{"compound": "O diffusion in the Ru bulk", "method": "RPBE", "remark": "the same calculation in r2SCAN missed its lab check", "Qd, including any defect formation [eV]": 0.99}
{"compound": "Co diffusion along the Σ13 (431)[-111] symmetric tilt grain boundary in fcc Cu", "method": "DFT-PBEsol", "remark": "the same calculation in r2SCAN missed its lab check", "diffusion activation energy along [-111], including any defect formation [eV]": 1.51, "diffusion activation energy along [2-57], including any defect formation [eV]": 1.51}